First-principles data

At the r2SCANh level, In₆ScBi₁₇O₃₆ in P1 shows a theoretical band gap with spin-orbit coupling of 3.00 eV, a density of 8.31 g/cm³ and an energy above competing phases of 76 meV/atom. According to r2SCANh, Ti₃Zr₄HfPb₈O₂₄ in I4mm has a theoretical band gap with spin-orbit coupling of 3.12 eV, a density of 8.23 g/cm³ and an energy above competing phases of 38 meV/atom.